Simulation summary

## Ruddlesden-Popper Ba2ZrO4, +1% [100] uniaxial strain
DFT (r2SCAN) results
remark: doubtful: two programs disagree under PBEsol
shortest center-to-vertex distance in the Ba coordination polyhedron: 2.623 Å

## Pb5SnTe6 (space group P-3m1)
DFT (r2SCAN) results
isotropic average of the lattice thermal conductivity tensor at 300 K: 0.808 W/m·K
phonon thermal conductivity perpendicular to the c-axis at 300 K: 0.791 W/m·K
lattice thermal conductivity κL along c at 300 K: 0.843 W/m·K
isotopically pure lattice thermal conductivity κ_pure at 300 K, averaged over x, y and z: 0.810 W/m·K

## orthorhombic Ta2FeCoPd4 intermetallic (space group Cmmm, #65)
hybrid DFT (HSE06) results
ΔHf: -0.41 eV/atom

## tetragonal HfCo2Ag intermetallic (space group P4/mmm, #123), using the HfCo2Cu cell parameters
DFT (LDA) results
total magnetic moment per atom: 0.16 μB per atom